Crystal; Space group; Method; Surface energy γ [J m-2]
(211)-oriented Ca1 Pt1 Si1 surface; P2₁3; r2SCAN meta-GGA; 1.26